According to RPBE on r2SCAN geometries, Y_Cu in a-Cu₅₀Ta₅₀ (average over sites) (remark: not checked against measurements; a learned potential made the glass; only 1 site gave a value; sites were chosen for an easy hop of the host's atom) has a migration barrier into a neighboring Cu vacancy of 0.30 eV.
According to PBEsol on r2SCAN geometries, La_Cu in a-Cu₅₀Zr₅₀ (average over sites) (remark: not checked against measurements; a learned potential made the glass; only 1 site gave a value; sites were chosen for an easy hop of the host's atom) has a migration barrier into a neighboring Cu vacancy of 0.12 eV.